Simulation summary

With r2SCAN meta-GGA, we obtain for an In atom (neighbours O at 2.10, 2.12, 2.14, 2.16, 2.20 and 2.49 Å; nearest metal Ga at 3.34 Å; 2.63 Å from the defect) at interstitial H (charge +1; as a hydroxyl; nearest metals Zn at 2.4 Å, Zn at 2.5 Å, In at 2.6 Å, In at 2.8 Å and Ga at 3.3 Å) in amorphous InGaZnO4 (cooled at 3 K/ps) (remark: not checked against measurements; a learned potential made the glass; without the cell's charged background, about 0.2 eV higher per unit of positive charge; with the core hole its sign may differ) an initial-state In 1s binding-energy shift (relative to its element's mean in the defect-free film) of 0.14 eV and an initial-state In 1s binding-energy shift (relative to the same atom without the defect) of 0.38 eV.
Calculations on an In atom (bonded to 5 O; 3.72 Å from the defect) at an O vacancy holding one H (charge -1; as H on metal; the missing O was bonded to 1 In and 2 Ga; nearest metals In at 1.5 Å, Ga at 1.7 Å, Ga at 2.7 Å, Ga at 3.5 Å and In at 3.7 Å) in amorphous In-Ga oxide (In:Ga = 1:1) with r2SCAN meta-GGA (remark: not checked against measurements; a learned potential made the glass; metals trap two of the electrons, and in HSE06 such forms are almost never as stable as charge +1; without the cell's charged background, about 0.2 eV higher per unit of positive charge; with the core hole its sign may differ) yield an initial-state In 1s binding-energy shift (relative to its element's mean in the defect-free film) of -0.43 eV and an initial-state In 1s binding-energy shift (relative to the same atom without the defect) of -0.48 eV.
With r2SCAN meta-GGA, we obtain for an In atom (bonded to 4 O and 1 H; to 5 O without the defect; 1.80 Å from the defect) at an O vacancy holding two H (charge +2; as one H on metal and a hydroxyl; the missing O was bonded to 1 In, 1 Ga and 2 Zn; nearest metals In at 1.8 Å, Zn at 2.0 Å, Zn at 2.2 Å, Ga at 2.4 Å and Zn at 3.6 Å) in a-InGaZnO (In:Ga:Zn = 2:1:1) (remark: not checked against measurements; a learned potential made the glass; without the cell's charged background, about 0.2 eV higher per unit of positive charge; with the core hole its sign may differ) an initial-state In 1s binding-energy shift (relative to its element's mean in the defect-free film) of 0.73 eV and an initial-state In 1s binding-energy shift (relative to the same atom without the defect) of 0.71 eV.
Calculations on an In atom (bonded to 5 O; to 6 O without the defect; 3.18 Å from the defect) at an O vacancy holding two H (charge 0; as two H on metals; the missing O was bonded to 4 In; nearest metals In at 2.1 Å, In at 2.4 Å, In at 2.7 Å, In at 2.8 Å and In at 3.5 Å) in amorphous In2O3 with r2SCAN meta-GGA (remark: not checked against measurements; a learned potential made the glass; includes a lasting rearrangement of the glass; with the core hole its sign may differ) yield an initial-state In 1s binding-energy shift (relative to its element's mean in the defect-free film) of 0.54 eV and an initial-state In 1s binding-energy shift (relative to the same atom without the defect) of 0.06 eV.